* Ga2AlPAs2 (space group Cm): r2SCAN meta-GGA hole effective mass mh* harmonically averaged over directions 0.209 m_e
* HfV3O8 (space group Cm): PET-OMat-S (machine-learned potential) cell volume per atom 13 Å3/atom
* LiSbSe2 (space group Cm): GGA-PBE calculated bandgap energy 0.2 eV
* matlockite-type BaFI: GGA-PBEsol conduction-band effective mass 0.46 m_e
* L12 Ni3Pt (space group Pm-3m): GGA-PBEsol cell volume per atom 12 Å3/atom
* titanium nickel germanide TiNiGe (space group F-43m), fixed TiNiSn cell: GGA-PBEsol G_Hill 62.61 GPa, Hill Young's modulus EH 147.9 GPa, C11 144.4 GPa, C12 43.73 GPa, C44 72.43 GPa
* Sc4GaB2N7 (space group Cm): GGA-PBE (remark: doubtful) conduction-band effective mass 0.93 m_e
* ZrGeSi4N8 (space group Pm): GGA-PBE cell volume per atom 12 Å3/atom
* WNbCo6 intermetallic (space group P-6m2): MACE-MPA-0 (machine-learned potential) (remark: without LO-TO splitting) top zone-centre optical mode 265 cm-1
* lanthanum titanium iron oxide La2TiFeO6 (space group P4/mmm): GGA-PBEsol (remark: doubtful: it includes the strain energy of another functional's geometry) heat of formation -2.9 eV atom⁻¹
* lead titanium bromide PbTiBr6, ultrathin sheet, uniaxially strained by +1.6% along a shortest lattice vector: MACE-MPA-0 (machine-learned potential) strain energy per atom 0.328 meV atom⁻¹, uniaxial stress as force per unit width (positive for tension) 0.113 N/m
* lanthanum yttrium tantalum oxide La2YTaO7 (space group Cmmm), external pressure of 10 GPa: SCAN calculated bandgap energy 3.5 eV
* Zn2GeSiN4 (space group P21), [001], [010] shear strain component = +6.75%: HSE06@PBE calculated minimum direct band gap 4.010 eV
* C (space group R-3m): TPSS calculated bandgap energy 0.0 eV; vs experiment: C (diamond, Fd-3m): band gap 5.47 eV (undoped)
* magnesium copper gallium oxide Mg4CuGaO6 (space group P2/m), external pressure of 8 GPa: RPBE calculated minimum direct band gap 0.673 eV
* rock-salt CsH (space group Fm-3m): GGA-PBE ν_VRH 0.184, longitudinal wave speed cL in a polycrystal 2.401 km/s, transverse acoustic velocity vT in polycrystalline form 1.495 km/s, θD^el 152.4 K
* ruthenium boride RuB2 (space group Fddd): GGA-PBE heat of formation -0.1 eV atom⁻¹
* Au2Ni3Sn2 intermetallic (space group C2/m): GGA-PBE cell volume per atom 17 Å3/atom
* Pd2Co3 intermetallic (space group R-3m): PET-OMat-S (machine-learned potential) G_Hill 80.28 GPa, Hill Young's modulus EH 208.6 GPa
* SiGe (space group I-4m2): LAK cell volume per atom 17 Å3/atom
* calcite-type FeBO3: GGA-PBE magnetization M 0.0 Bohr magnetons per atom
* In2SeS (space group P3m1): HSE06@PBE calculated minimum direct band gap 1.158 eV
* HfZrSi2O8 (space group I-4m2), uniaxial strain ∥ [100]: -0.8%: GGA-PBEsol cell volume per atom 11 Å3/atom
* scandium aluminum indium nitride Sc8AlInN10 (space group P-1): MACE-MPA-0 (machine-learned potential) cell volume per atom 11 Å3/atom